| formula | space group | case | theory | remark | result |
|---|---|---|---|---|---|
| am-Ga₂O₃ | - | 108 O atoms, pristine structure from quench run 5 | r2SCAN meta-GGA | not checked against measurements; a learned potential made the glass | std dev of initial-state ΔBE(O 1s) over atomic sites 0.41 eV; lowest initial-state O 1s BE shift relative to the site average -1.09 eV; max. initial-state O 1s BE shift (vs. the mean of these O atoms) 1.30 eV |
| polar Pca2₁ phase of HfO₂ with 3.12 cat.% Mg and 6.25 cat.% Ta | - | at zero stress, one Hf₂₉Ta₂MgO₆₄ SQS realization, spatially uniform switching, roles of polar and spacer layers exchanged | r²SCAN+rVV10 | - | mean distance moved by the anions relative to the cations 0.565 Å; path-averaged effective charge of an anion -1.96 e |
| monoclinic HfO2 | P21/c | Nb on Hf's site next to Sn on Hf's site, charge 0, spin 1/2, about C1 symmetry, nucleus: Hf with 7 O at 2.03 to 2.25 Å, 3.28 Å from the atom with the most spin | HSE06 hybrid DFT | - | Voronoi spin population of the atom 0.000 electrons |
| atomic H adsorbed on Si-terminated MnP-type RhSi(011) (axes b < a < c) precovered with 20.2 Rh per nm² | - | simulation cell of 1.58 nm² in the surface plane | optB88-vdW//rev-vdW-DF2 | the same calculation in rev-vdW-DF2 missed its lab check on clean surfaces | formation energy referenced to gas-phase H₂ -0.48 eV; ΔΔE_ads vs. clean surface (positive = weaker binding) -0.17 eV |
| a single Re adatom on Co(0001) | - | - | RPBE | the same calculation in r2SCAN+rVV10 missed its lab check on barriers | hopping diffusion barrier E_hop along the lowest-barrier direction 0.275 eV |
| MgSiO₃ in non-crystalline form | - | reaction Si-O + HCl → Si-Cl + H-O of one molecule with one Si-O bond, attack on the Si of one SiO4 unit, at a 1.62 Å bond selected for a low-lying product, leaving O shared by 1 Si and 2 Mg at 93° and 145° to that bond | PBE0-D3(BJ) on r²SCAN+rVV10 geometries | a learned potential made the glass; the molecule splits at another bond first | computed band gap Eg of the simulation cell (Γ point, product) 6.41 eV |
| the reaction Al(N(CH3)2)I* → Al(N(CH3)2)* + I* on Al/Cu-terminated θ-CuAl2(101) | - | - | RPBE//rev-vdW-DF2 | the surface itself rearranges | ETS − EIS, with the adsorbed reactant as initial state 0.33 eV |
| α-gallium nitride | - | Li(Ga)-Fe(Ga) pair, charge 0, spin 5/2, about C1 symmetry, nucleus: Ga with 4 N at 1.93 to 1.95 Å, 5.54 Å from the atom with the most spin | HSE06 hybrid DFT | the ground state is unsure; may be spin-contaminated; the isotropic part lacks core polarization | isotropic hf interaction constant a of ⁶⁹Ga -19.6 MHz; ⁶⁹Ga anisotropic hyperfine parameter b (A∥ = a + 2b) 0.20 MHz |
| Mo(N(CH3)2)4 adsorbed on Mo(110) precovered with 5.7 CH3 per nm² | - | simulation cell of 1.75 nm² in the surface plane | rev-vdW-DF2 | - | net charge of the adsorbed species by Bader analysis -0.66 e; adsorbate-induced work function change -0.20 eV; highest unscaled harmonic adsorbate frequency ω_max 3153 cm^-1 |
| zinc-blende Si₀.₅Ge₀.₅ | No. 216 | point defect Hg(Si), an ordered alloy, charge -1, spin 1/2, about Cs symmetry, nucleus: Si with 4 Ge at 2.38 to 2.41 Å, 6.2 Å from the atom with the most spin | r²SCAN on HSE06 geometries | sensitive to the k-mesh; the isotropic part lacks core polarization | ²⁹Si isotropic hyperfine coupling constant -12.6 MHz; anisotropic ²⁹Si hyperfine constant b (A∥ = a + 2b) -3.15 MHz |
| adsorbate-free monoclinic ZrO₂(1̄11) | - | band of the rock of CH3 bonded to N (the highest in wavenumber of 3 such; one mode per cell) at the reacting site after the step SiMe3(NMe2) → SiMe3* + NMe2*, lateral cell size 1.3 nm² | r²SCAN+rVV10 | the product may have lower forms | band composition (share of the assigned motion) 78 % |
| amorphous In-Ga oxide (In:Ga = 2:1) | - | O atom (bonded to 4 In; 3.82 Å from the defect) at an O vacancy holding one H (charge -1; as H on metal; the missing O was bonded to 2 In and 1 Ga; nearest metals Ga at 1.5 Å, In at 2.0 Å, In at 2.6 Å, In at 3.2 Å and Ga at 3.2 Å) | LAK on r²SCAN geometries | such values missed their lab check; a learned potential made the glass; it may ionize in a larger cell; metals trap two of the electrons, and in HSE06 such forms are almost never as stable as charge +1 | electric quadrupole coupling constant C_Q of the O-17 nucleus -2.59 MHz |
| structurally amorphous Ru₄₈Ta₁₂N₄₀ | - | liquid-quenched | GGA-PBEsol | some light atoms bonded to each other; a learned potential made the glass | ρ 10.5 g cm⁻³ |
| one S atom on free-standing monolayer h-BN with a four-atom hole (one B and its three neighbours) | - | at the transition state for permeation | r²SCAN+rVV10 | bonds of the sheet break open | net spin moment 0.00 μB |
| the reaction Ti(CH3CH(CH3)O)2* → Ti(CH3CH(CH2)O)(CH3CH(CH3)O)* + H* on Si/Ti-terminated Ti5Si3(0001) | - | - | optB88-vdW//rev-vdW-DF2 | this method puts whole depositions too far uphill; the program warned about an electronic state | ΔE_rxn (species adsorbed separately) -1.50 eV |
| vanadium disilicide | No. 180 | randomly placed Si vacancies, 5.8 per 100 lattice sites, i.e. 9% of the Si sublattice, ferromagnetic initialization | r²SCAN on PBEsol geometries | some moments ended antiparallel, which may not be the lowest order; this functional tends to overestimate metals' moments | mean absolute local magnetic moment 0.04 μB; max. abs. site magnetic moment 1.10 μB |
| the aqueous cleavage of the Si-Cl bond of Si(SiH3)3-Cl (a cluster model of silicon after a halogen's etch) by acid hydrolysis with H3O⁺ | - | 1 further explicit water, etchant at 1 mol/L, direct path with no adduct | ωB97M-V/SMD//B3LYP-D4 | this method missed its lab check; rough, as its top isn't a saddle; with so few waters the barrier may be far off | Gibbs energy of activation at 25 °C taken as the largest increase from the reactants or any preceding minimum 116.0 kJ/mol; lg(k/s⁻¹) per bond from Eyring theory at 25 °C and c(etchant) = 1 mol/L -7.5; log_10 of the second-order transition-state theory rate constant per bond in M⁻¹ s⁻¹ (25 °C, dilute limit) -7.5 |
| amorphous In-Zn oxide (In:Zn = 5:1) | - | O atom (bonded to 4 In at 2.18 to 2.45 Å), defect-free, quenched sample 5 | r2SCAN meta-GGA | such values missed their lab check; a learned potential made the glass; the sign means little, as η is near 1 | electric quadrupole coupling constant C_Q of the O-17 nucleus -2.74 MHz; EFG tensor asymmetry 0.98 |
| gallium zinc oxide (amorphous, 1 Ga per 2 Zn) | - | Zn atom (bonded to 4 O; 3.30 Å from the defect) at an O vacancy holding one H (charge +1; as H on metal; the missing O was bonded to 2 Ga and 1 Zn; nearest metals Ga at 2.1 Å, Zn at 2.3 Å, Ga at 2.4 Å, Ga at 3.0 Å and Zn at 3.2 Å) | LAK on r²SCAN geometries | such values missed their lab check; a learned potential made the glass; includes a lasting rearrangement of the glass; the sign means little, as η is near 1 | ⁶⁷Zn quadrupolar coupling constant C_Q 18.2 MHz |
| surface reaction Al(CH₃)₃Br* → Al(CH₃)₂Br* + CH₃* over Al-terminated D0_23-ZrAl₃(110) | - | - | rev-vdW-DF2 | this method puts whole depositions too far uphill | ΔE_rxn (species adsorbed separately) -0.67 eV |
| Ge(111), with one H on each top Ge atom | - | etch step (*Ge)SiI3 + I(g) → *Ge• + SiI4(g) (I• breaking the last Si-Ge back bond, from the Si side), 1.25 nm² cell | HSE06-D3(BJ)//r²SCAN+rVV10 | this method missed its lab check on barriers; a barrierless path may exist; its electronic state is in doubt; semilocal DFT tends to lower or remove radicals' barriers; without the halogen atom's spin-orbit coupling | energy of the transition state relative to the isolated reactants 0.28 eV |
| Br at the coincidence boundary between Cu (111) and Ru (0001) | - | areal solute density 1/0.72 nm⁻², commensurate 13:12 surface cells, θ = 16.1°, ε(Ru) = -2.7%, -2.7% | r2SCAN meta-GGA | not checked against measurements; an idealized interface, with no sites tried inside the Ru; the conductor would break within itself first | solute segregation energy from a bulk Cu substitutional site to the Ru fracture surface (negative = favourable) -4.49 eV |
| one Cd atom on free-standing pristine monolayer GaSe | - | - | rev-vdW-DF2 on r²SCAN+rVV10 geometries | the same calculation in r2SCAN+rVV10 missed its lab check | Eb at the lowest-energy site, relative to the free atom (positive = bound) 0.12 eV; energy at the penetration transition state, referenced to the free atom 2.18 eV |
| cyclo[CCHCH(O)CHCH](ads) + O(ads) → cyclo[CCCHCH(O)CH](ads) + OH(ads) on Rh(100) | - | - | optB88-vdW//rev-vdW-DF2 | not checked against measurements | ΔE_rxn (species adsorbed separately) 0.10 eV |